Calculated properties

[DFT (r2SCAN)] Li3La3Sn2S8 (R3m): ρ = 4.08 g cm⁻³, cohesive energy (E_coh) = 4.59 eV per atom
[DFT (r2SCAN)] AgF (P63/mmc): ρ = 7.43 g cm⁻³, energy above the lowest-energy combination of other phases = -21 meV/atom; vs lab value: AgF (rock salt (B1), Fm-3m): density = 7.076 g/cm³
[DFT (r2SCAN)] RhSrLi6 (R-3m): ρ = 2.24 g cm⁻³, energy above the lowest-energy combination of other phases = 72 meV/atom, cohesive energy (E_coh) = 2.09 eV per atom, electronic density of states at the Fermi level N(E_F) = 0.44 per eV per atom
[r2SCAN+rVV10] CsSbS2 (Cm): ρ = 4.53 g cm⁻³, cohesive energy (E_coh) = 3.22 eV per atom